Simulation summary

PBE predicts that the (001) face of Pd-Au compound PdAu2 (I4/mmm) (thickness t = 5.9 Å) has a specific surface energy of 0.92 J m-2.